Simulation summary

Q: What does DFT-PBEsol give for Ti2PdAgAl2 in P-6m2?
A: The bulk elastic modulus is 136 GPa.